Calculated properties

Task: estimate the PBEsol result for aluminum and molybdenum co-doped ZrO2, monoclinic P21/c polymorph, 12.5% and 6.25% of cation sites respectively (unstressed, disorder represented by a single Zr26Al4Mo2O64 quasirandom cell) (remark: not checked against measurements).
Answer: shortest edge length of the pseudo-cubic unit cell 5.080 angstrom, median of the three pseudocubic lattice parameters 5.113 angstrom and maximum pseudocubic lattice parameter 5.315 angstrom

Task: estimate the r2SCAN+rVV10 result for the reaction O-H* + MoO2Cl2 → O-MoO2Cl* + HCl at a full inhibitor layer of 3-hexyne (bound by hexyne + H* → C6H11*; 2.7 per nm²) on a-TiO2 with a surface OH coverage of 4.1 per nm² (1.46 nm² of surface per supercell) (remark: not checked against measurements; one patch of a glass that a learned potential made; the separated products may be too high).
Answer: ΔE_r for non-interacting reactants going to non-interacting products 0.04 eV